Simulation summary

Task: estimate the GGA-PBEsol result for SrHfPt (P4/nmm) (remark: without LO-TO splitting).
Answer: highest optical phonon frequency at Γ 162 cm⁻¹

Q: What does MACE-MPA-0 (machine-learned potential) give for PbCd2Se3 (lead cadmium selenide) (C2/c, No. 15) (remark: without LO-TO splitting)?
A: The highest optical phonon frequency at Γ is 143 cm⁻¹.

Task: estimate the LDA result for Sr5CaO6 (strontium calcium oxide) (C2/m, No. 12) (remark: without LO-TO splitting).
Answer: highest optical phonon frequency at Γ 453 cm⁻¹

Task: estimate the PET-OMat-S (machine-learned potential) result for Pt7SnSb2 (platinum tin antimonide) (I4/mmm, No. 139) (remark: without LO-TO splitting).
Answer: highest optical phonon frequency at Γ 202 cm⁻¹

Q: What does PET-OMAD-S (machine-learned potential) give for intermetallic Sr2LaRh (R3m, No. 160) (remark: without LO-TO splitting)?
A: The highest optical phonon frequency at Γ is 138 cm⁻¹.

Q: What does PET-OMAD-S (machine-learned potential) give for PdZrSb2 (palladium zirconium antimonide) (P4/nmm, No. 129) (remark: without LO-TO splitting)?
A: The highest optical phonon frequency at Γ is 184 cm⁻¹.

Q: What does GGA-PBEsol give for intermetallic V2Au3 (P4/nmm, No. 129) (remark: doubtful; without LO-TO splitting)?
A: The highest optical phonon frequency at Γ is 266 cm⁻¹.

Q: What does PET-OMat-S+D3(BJ) (machine-learned potential) give for Mg2VBr6 (C2/m) (remark: without LO-TO splitting)?
A: The highest optical phonon frequency at Γ is 292 cm⁻¹.

Q: What does GGA-PBEsol give for intermetallic Ti2TaW2Mo4 (C2/m, No. 12) (remark: without LO-TO splitting)?
A: The highest optical phonon frequency at Γ is 288 cm⁻¹.

Q: What does SevenNet-0 (machine-learned potential) give for Ti6Al2O (titanium aluminum oxide) (P-3m1, No. 164) (remark: without LO-TO splitting)?
A: The highest optical phonon frequency at Γ is 409 cm⁻¹.

Task: estimate the PET-OMat-S (machine-learned potential) result for NaIBr3 (P-1, No. 2) (remark: without LO-TO splitting).
Answer: highest optical phonon frequency at Γ 200 cm⁻¹

Task: estimate the SevenNet-0 (machine-learned potential) result for LaRhPdSbAs (P4/nmm) (remark: without LO-TO splitting).
Answer: highest optical phonon frequency at Γ 197 cm⁻¹

Task: estimate the SevenNet-0 (machine-learned potential) result for IrCo7 (R-3m) (remark: without LO-TO splitting).
Answer: highest optical phonon frequency at Γ 294 cm⁻¹

Task: estimate the PET-MAD-S 1.6+D3(BJ) (machine-learned potential) result for SrCa5S6 (strontium calcium sulfide) (C2/m, No. 12) (remark: without LO-TO splitting).
Answer: highest optical phonon frequency at Γ 274 cm⁻¹

Task: estimate the GGA-PBEsol result for Hf2Mn3Ge (P63/mmc) (remark: without LO-TO splitting).
Answer: highest optical phonon frequency at Γ 304 cm⁻¹

Q: What does MACE-MPA-0+D3(BJ) (machine-learned potential) give for InAl2NP2 (I-4m2, No. 119) (remark: without LO-TO splitting)?
A: The highest optical phonon frequency at Γ is 487 cm⁻¹.

Task: estimate the MACE-MPA-0 (machine-learned potential) result for HfZrB4 (P6/mmm) (remark: without LO-TO splitting).
Answer: highest optical phonon frequency at Γ 729 cm⁻¹

Task: estimate the MACE-MPA-0 (machine-learned potential) result for MoNi2Si3 (molybdenum nickel silicide) (R3m, No. 160) (remark: without LO-TO splitting).
Answer: highest optical phonon frequency at Γ 346 cm⁻¹

Q: What does GGA-PBEsol give for Tl2ZnSnSe4 (thallium zinc tin selenide) (I-42m, No. 121) (remark: without LO-TO splitting)?
A: The highest optical phonon frequency at Γ is 243 cm⁻¹.

Task: estimate the GGA-PBEsol result for Ti5Co4Cu (P4/mmm) (remark: without LO-TO splitting).
Answer: highest optical phonon frequency at Γ 297 cm⁻¹

Task: estimate the PET-MAD-S 1.6 (machine-learned potential) result for CaMg5Cu2 (Immm) (remark: without LO-TO splitting).
Answer: highest optical phonon frequency at Γ 288 cm⁻¹

Task: estimate the MACE-MPA-0 (machine-learned potential) result for Ba2AuO4 (barium gold oxide) (I4/mmm, No. 139) (remark: without LO-TO splitting).
Answer: highest optical phonon frequency at Γ 474 cm⁻¹

Task: estimate the PET-OMat-S (machine-learned potential) result for Hf2Se3 (hafnium selenide) (C2/c, No. 15) (remark: without LO-TO splitting).
Answer: highest optical phonon frequency at Γ 221 cm⁻¹

Task: estimate the GGA-PBEsol result for intermetallic LaZn5Ga2 (Immm, No. 71) (remark: without LO-TO splitting).
Answer: highest optical phonon frequency at Γ 249 cm⁻¹

Q: What does GGA-PBEsol give for intermetallic W5Ir4Ni (P4/mmm, No. 123) (remark: without LO-TO splitting)?
A: The highest optical phonon frequency at Γ is 245 cm⁻¹.

Q: What does SevenNet-l3i5 (machine-learned potential) give for intermetallic CaLaYAg (P4mm, No. 99) (remark: without LO-TO splitting)?
A: The highest optical phonon frequency at Γ is 145 cm⁻¹.

Task: estimate the GGA-PBEsol result for Ag5Cu4 (P-3m1) (remark: without LO-TO splitting).
Answer: highest optical phonon frequency at Γ 258 cm⁻¹

Q: What does GGA-PBEsol give for ordered PbSe0.8Te0.2 (I4/mmm, No. 139) (remark: without LO-TO splitting)?
A: The highest optical phonon frequency at Γ is 139 cm⁻¹.

Q: What does GGA-PBEsol give for Au2Cu2SnSb (gold copper tin antimonide) (I4mm, No. 107) (remark: without LO-TO splitting)?
A: The highest optical phonon frequency at Γ is 184 cm⁻¹.

Task: estimate the GGA-PBEsol result for InAu2SnBi (C2/m) (remark: without LO-TO splitting).
Answer: highest optical phonon frequency at Γ 163 cm⁻¹

Q: What does MEAM (force field) give for intermetallic Co3Cu (R-3m, No. 166) (remark: without LO-TO splitting)?
A: The highest optical phonon frequency at Γ is 265 cm⁻¹.

Task: estimate the GGA-PBEsol result for SrNiAgGe (strontium nickel silver germanide) (P4/nmm, No. 129) (remark: without LO-TO splitting).
Answer: highest optical phonon frequency at Γ 265 cm⁻¹